Computed values

PET-OMat-S (machine-learned potential) predicts that Ti2AlN (R-3m) has a volume per atom of 13.4 Å³ per atom.
MACE-MPA-0+D3(BJ) (machine-learned potential) predicts that PtSe2O8 (C2/m, No. 12) has a volume per atom of 15.9 Å³ per atom.
SOGGA gives ordered InAs0.8Sb0.2 (I-4m2, No. 119) (under uniaxial strain of +2.4% in the [001] direction) a volume per atom of 29.3 Å³ per atom.
MS-B86bl gives TiMo5Ge2 (P-4m2, No. 115) a volume per atom of 15.0 Å³ per atom.